Calculated properties

An N atom (bonded to 2 C and Zr) of intact adsorbed Zr(NEtMe)4 on clean Ru(0001) surface (areal coverage of 0.63 per square nanometer) was studied in PBEsol ΔSCF on r2SCAN+rVV10 geometries (remark: its lab check passed, but had no case like this; the hole is probably overscreened in this small cell; a charge-transfer final state, so the main line may lie higher), where its N 1s binding energy (referenced to the Fermi level, calibrated to one measured line) equals 397.90 eV. A Mo dopant on a Sn site (Mo_Sn) in cassiterite (stannic oxide) (ground-state configuration in each charge state) was studied in HSE06 hybrid DFT (remark: the supercell may bias an open shell's anisotropy; not checked against measurements), where its (+2/+1) charge transition level above the VBM at -1.5% hydrostatic volume change equals 1.231 eV, its (+2/+1) charge transition level above the VBM at +1.5% hydrostatic volume change equals 1.242 eV, its CTL (+2/+1) referenced to the valence band edge, -2% in-plane biaxial strain on (001) equals 1.175 eV, its CTL (+2/+1) referenced to the valence band edge, +2% in-plane biaxial strain on (001) equals 1.336 eV, its (+2/+1) charge transition level above the VBM at -1% strain under uniaxial stress along [100] equals 1.230 eV and its (+2/+1) charge transition level above the VBM at +1% strain under uniaxial stress along [100] equals 1.245 eV. the surface reaction NH3(ads) → NH2(ads) + H(ads) on Cp-covered Ir(111) (1.9 Cp nm⁻²) (in-plane cell area 1.61 nm²) was studied in harmonic transition-state theory on r2SCAN+rVV10//rev-vdW-DF2 (remark: the same calculation in rev-vdW-DF2 missed its lab check on clean surfaces' barriers; the layer rearranges into a lower form than its reference; the layer has a lower arrangement that the search missed), where its log10 of the reverse reaction rate per site in s⁻¹ at unit coverages and 300 °C equals 5.1. A Zn atom (bonded to 4 O at 1.91 to 2.02 Å) in amorphous Ga-Zn mixed oxide with a molar Ga-to-Zn ratio of 5:1 (sample 5, generated by quenching, no defect introduced) was studied in r2SCAN with semicore states (remark: such values missed their lab check; a learned potential made the glass), where its QCC C_Q for Zn-67 equals 19.9 MHz. Within PBEsol ΔSCF on r2SCAN+rVV10 geometries, a Ti atom (in C9H17N2O3Ti; bonded to 2 N and C, and to O of the surface) of the adsorbed product of the step O-Ti(C5H5)(NMe2)2* + O3 → O-Ti(NMe2)2(C5H5O3)* (earlier: TiCp(NMe2)3 binds at O-H and loses NMe2 as HNMe2) on OH-terminated α-cristobalite SiO2(101) bearing 4.9 single Si–OH groups per square nanometer (areal coverage of 0.61 per square nanometer) (remark: not checked against measurements; the product may have lower forms; less sure for a transition metal in a compound) is found to have a core-level Ti 2p3/2 binding-energy shift (relative to Ti bonded to 3 N and 5 C in gaseous TiCp(NMe2)3) of 1.21 eV. the reaction Al(hfac)Cl2* → AlCl2* + hfac* on Al/Cu-terminated θ-CuAl2(101) (hfac: hexafluoroacetylacetonate) was studied in harmonic transition-state theory on rev-vdW-DF2 (remark: this method missed its lab check on barriers; DFT didn't follow the whole path), where its log10 γ at 300 °C, γ = reaction probability per gas-surface collision equals -0.1. The C–H complex (C_Si–H_i) in zinc-blende Si0.5Ge0.5 in F-43m (alloy with ordered site occupancy, spin-only moment 1 μ_B at charge state 0, 0 μ_B at charge state -1, higher-energy metastable configuration at charge state -1) was studied in DD-r2SCAN + one-dimensional multiphonon theory with HSE06 coupling (remark: the same atoms are lower as another defect; from an extrapolated curve; other routes probably dominate; such values missed their lab check badly, and real capture can be far faster), where its direct multiphonon hole capture cross-section at 300 K, charge state -1 equals 1.2e-20 cm². the gas-phase reaction IrCl3 → IrCl2 + Cl was studied in a collision-limit estimate on r2SCAN-D4//PBE0-D3(BJ) with Lindemann falloff (remark: not checked against measurements; spin-orbit coupling is treated only roughly), where its log10 of an upper bound on the rate constant in s⁻¹ at 300 °C, in 100 Pa of N2 equals -11.1. Al(C2H5)3Cl* on Al-terminated Ni2Al3(10-11) was studied in rev-vdW-DF2, where its shortest C–Al bond length between adsorbate and surface equals 2.09 angstrom, its shortest Cl–Al bond length between adsorbate and surface equals 2.49 angstrom, its max. Al-C bond length (adsorbate) equals 2.31 angstrom, its longest C-C bond length in the adsorbate equals 1.54 angstrom and its Al–Cl bond length in the adsorbate equals 2.31 angstrom. An O atom (bonded to 1 In, 1 Ga and 1 Zn; 3.08 Å from the defect) at an O vacancy with one H 4.2 Å away (charge -1; as H on metal; the missing O was bonded to 2 In, 1 Ga and 1 Zn; the metals nearest to the vacant site are In at 1.6 Å, In at 2.0 Å, Zn at 2.2 Å, Ga at 3.3 Å and Ga at 3.4 Å) in InGaZnO4 with an amorphous structure was studied in r2SCAN meta-GGA (remark: such values missed their lab check; a learned potential made the glass; metals trap two of the electrons, and in HSE06 such forms are almost never as stable as charge +1), where its nuclear quadrupole coupling constant C_Q of ¹⁷O equals 4.74 MHz and its electric field gradient asymmetry parameter equals 0.35. Within r2SCAN on r2SCAN+rVV10 geometries, 2H-MoS2 (P63/mmc) substitutionally doped with nitrogen to 5.8×10²⁰ cm⁻³ (1.56% of the sulfur sites) (bulk layered material, ordered neutral dopants, lattice constants fixed at pristine r2SCAN+rVV10 values, SOC neglected) (remark: not checked against measurements) is found to have an E_VBM − E_F of the pure host at equal hole concentration with a homogeneous compensating background charge of 0.320 eV. the aqueous reaction H2O + C2H8O2Si2 (SMILES O[Si]1(O)C[SiH2]C1) → Si(OH)3(CH2SiH2CH3) (undissociated molecules at 1 mol/L in pure water, no explicit solvent) was studied in DLPNO-CCSD(T)/CBS//B3LYP-D4 plus ωB97M-V/SMD solvation (remark: checked against only a few measurements), where its reaction free energy at 25 °C equals -150.7 kJ mol⁻¹. one adsorbed Os atom on an Pd(111) substrate was studied in DFT (PBEsol) (remark: the same calculation in r2SCAN+rVV10 missed its lab check on metal adatoms; functionals disagree on its spin), where its adatom binding energy relative to the free atom (negative = bound) equals -5.395 eV. Within rev-vdW-DF2//r2SCAN+rVV10, the ligand transfer F* + Zn(C2H5)2 → C2H5* + ZnF(C2H5), which hands C2H5 to a top Al atom (originally bonded to 2 O and 2 F) on amorphous Al2O3 film surface carrying 7.2 fluorine atoms per nm² (surface area of 1.11 nm² per cell) (remark: not checked against measurements; one patch of a glass that a learned potential made; the surface is metastable, as it has a lower form) is found to have an adsorption energy of the reactant in the initial state, negative when bound of -0.61 eV, a ΔE_rxn (separated reactants → separated products) of 0.57 eV, an energy of the adsorbed product state with respect to the separated reactants of -0.37 eV and an energy change on desorption of the gaseous product of 0.95 eV. Within PBEsol ΔSCF on r2SCAN+rVV10 geometries, a Zr atom (in Cl2Zr; bonded to 2 Cl, and to 3 N of the surface) of reacted ZrCl4 (split into Cl2Zr (on N and Si) and 2 × Cl (on Si)) on bare β-Si3N4(10-10) (coverage 0.76 per nm²) (remark: its lab check passed, but had no case like this; its calibration, in a metal, may not carry over; other products may be lower; less sure, as electrons probably drifted into a level that the hole pulls down; less sure for a transition metal in a compound) is found to have a binding energy E_b of the zirconium 3d5/2 level with respect to the vacuum level of the surface without adsorbates (calibrated to one measured line) of 187.37 eV. Al on Si's site next to Al on Si's site in 4H-SiC in P63mc (4H polytype, charge -1, spin 1/2, on the hexagonal site of Si and the hexagonal site of Si, about Cs symmetry, nucleus: C with 4 Si at 1.88 to 1.89 Å, 3.0 Å from the atom with the most spin, mean of 2 alike) was studied in r2SCAN on HSE06 geometries, where its Voronoi spin population of the atom equals 0.021 electrons. Within r2SCAN ΔSCF on r2SCAN+rVV10 geometries, an N atom (in C12H29N3Ta; bonded to C and Ta, and to Ti of the surface) of the adsorbed product of the step Ta(NtBu)(NEt2)3 → Ta(NtBu)(NEt2)2* + NEt2* on bare TiN(100) (coverage 0.86 per nm²) (remark: its lab check passed, but had no case like this; the product may have lower forms; the hole is probably overscreened in this small cell) is found to have a N 1s binding energy (referenced to the Fermi level, calibrated to one measured line) of 397.47 eV, a nitrogen 1s core-electron binding energy shift (ΔCEBE) from the same level in the substrate of 0.25 eV and a final-state (screening) contribution to the N 1s binding energy shift from the substrate line of 0.27 eV. A Ta atom (in Cl4Ta; bonded to 4 Cl, and to 2 O of the surface) of reacted TaCl5 (split into Cl4Ta (on Ga and O) and Cl (on Ga)) on bare (010) face of beta-Ga2O3 (areal coverage of 0.73 per square nanometer) was studied in r2SCAN ΔSCF on r2SCAN+rVV10 geometries (remark: not checked against measurements; the surface is metastable, as it has a lower form; other products may be lower; less sure for a transition metal in a compound), where its Ta 4f7/2 XPS shift due to initial-state effects, relative to Ta with 5 bonded Cl neighbors in TaCl5 vapor equals -0.28 eV. A C atom (bonded to 2 H, N and C; one of 3 alike) of intact adsorbed NEt3 on clean Co(0001) surface (areal coverage of 1.19 per square nanometer) was studied in r2SCAN on r2SCAN+rVV10 geometries (remark: the hole is probably overscreened in this small cell), where its QTAIM charge of C in the presence of the core hole, including the hole's charge equals -0.79 e and its increase in the adsorbate's Bader electron population with the core hole (an overestimate of the charge transfer) equals 0.38. A vacancy on the Al sublattice (V_Al) in rhombohedral lanthanum aluminum oxide in R-3c (net magnetization 3 μB (q = +2), 2 μB (q = +1)) was studied in r2SCAN meta-GGA (remark: the same atoms are lower as another defect; the spin is unsure; such energies were too low in their lab check), where its vertical emission energy for radiative electron capture at charge state +2 equals 3.55 eV and its E_opt (vertical), hole photoionization to the valence band from charge +2 equals 0.84 eV. Within LAK on r2SCAN geometries, an O atom (bonded to 3 In and 1 Ga at 2.07 to 2.26 Å) in amorphous In-Ga oxide (In:Ga = 2:1) (defect-free, quenched sample 5) (remark: such values missed their lab check; a learned potential made the glass) is found to have a nuclear quadrupole coupling constant C_Q of ¹⁷O of 2.51 MHz. An ordered monolayer of the sulfonic acid C4H10O3S (R-SO3H → RSO3* + H*, R = butyl, H* on a surface anion) on rutile TiO2, clean (110) surface was studied in rev-vdW-DF2 (remark: not checked against measurements; sensitive to the slab's thickness; a small difference, which magnifies errors; at one density or more, not every molecule is bonded to the surface; at one density or more, protons moved, so the layer isn't quite the equation's product), where its incremental reaction energy per added molecule (3.49 → 5.23 nm⁻², negative if exothermic) equals -0.9 eV. Within r2SCAN-D4//ωB97X-D3(BJ), the gas-phase dissociative ionization e⁻ + TeCl(OSiMe3) → Te(OSiMe3)⁺ + Cl + 2 e⁻ (remark: not checked against measurements) is found to have a thermodynamic energy threshold E_thr at 0 K of 10.50 eV. Within r2SCAN+rVV10, the etch step (*Si)2(*SiBr)SiBr + HF(g) → (*Si)2SiBrF + *SiHBr (HF breaking the Si-Si dimer bond) on silicon (100) surface in the 2×1 reconstruction with one bromine atom at each end of every dimer (simulation cell of 1.18 nm²) is found to have a ΔZPE‡ (relative to the adsorbed state) of -0.12 eV, a transition-state ZPVE relative to that of the separated reactants of -0.07 eV, a zero-point vibrational energy (ZPVE) correction to the pre-reaction adsorption energy of 0.05 eV and a zero-point energy correction to the reaction energy relative to the separated reactants of 0.03 eV. Within optB88-vdW//rev-vdW-DF2, the reaction MoCp2* → Mo(Cp)* + (Cp)* on Mo/Si-terminated tetragonal MoSi2(110) (remark: the same calculation in rev-vdW-DF2 missed its lab check) is found to have an activation energy from the adsorbed reactant of 0.62 eV. the pre-reactive complex for the silylation reaction WOF4 + SiH2Cl2 → WO(SiHCl2)F3 + HF in the gas phase (spin singlet) was studied in PW6B95-D3(BJ)//ωB97X-D3(BJ) (remark: not checked against measurements), where its enthalpy relative to the separated reactants at 298 K equals -28.8 kJ mol⁻¹. Within r2SCAN meta-GGA, the O–vacancy complex (O_F–V_F) in cubic calcium difluoride in Fm-3m (charge -1, C2v symmetry, local vibrational mode: the 3rd highest of 3) (remark: may lie within the host's longitudinal optical band) is found to have a wave number within the harmonic approximation of 458 1/cm and a harmonic wavenumber after ¹⁶O → ¹⁸O isotopic substitution of the defect's oxygen of 446 1/cm. a threefold-coordinated Si atom with one dangling bond and three Si neighbours, near the interface between HfO2 and Si(001) (0.7 Å into the Si from interface 2, the lower (001) face of Si against HfO2, total charge 0, reaction: Si-F + H2O → Si-OH + HF) was studied in HISS (remark: one path at one site in one model; an end point may not be fully relaxed; more than one step, with one saddle converged; the path dips below its end; not checked against measurements), where its backward barrier equals 0.48 eV. Within r2SCAN meta-GGA, an O atom (bonded to 1 In and 2 Ga; 2.99 Å from the defect) at an O vacancy holding two H (charge 0; as two H on metals; the missing O was bonded to 1 In and 2 Ga; nearest metals Ga at 2.1 Å, In at 2.1 Å, Ga at 2.4 Å, Ga at 3.2 Å and In at 3.7 Å) in amorphous oxide with a metal composition of In:Ga:Zn = 3:2:1 (remark: not checked against measurements; a learned potential made the glass; with the core hole its sign may differ) is found to have an initial-state contribution to the O 1s binding energy shift from the average over O atoms in the defect-free film of 0.16 eV and an initial-state O 1s core-level shift (CLS) from the same atom's binding energy in the pristine structure of 0.18 eV. Within PBEsol at r2SCAN's lattice, the O–O complex (O_As–O_As) in gallium(III) arsenide (charge state +2, C_2v symmetry) is found to have an O–Ga separation averaged over 3 neighbours of the defect's other oxygen atom (64-site supercell, single-k-point sampling) of 2.005 angstrom and an average distance between one of the two defect O atoms and 3 neighboring Ga atoms (64-site supercell, single k-point) of 2.005 angstrom. Within r2SCAN meta-GGA, heavily doped AlP (F-43m) with 3.12% substitution of P by Se ([Se] = 7.6×10²⁰ cm⁻³) (periodic neutral impurities, r2SCAN lattice of the undoped host, spin-orbit coupling neglected) (remark: the same calculation in HSE06 missed its lab check) is found to have a theoretical dopant-induced band-gap change ΔE_g between host-derived band edges of 0.013 eV. Within rev-vdW-DF2, Cl loss from SiHCl3* to give SiHCl2* and Cl* on the Si-terminated (111) facet of CoSi2 already carrying 5.4 Co adatoms per nm² (in-plane cell area 1.12 nm²) (remark: this method missed its lab check on clean surfaces' barriers; the program warned about an electronic state; DFT didn't follow the whole path; it binds differently on the clean surface) is found to have a transition-state destabilisation relative to the clean surface, both energies referenced to the gas (positive = less stable) of -1.37 eV.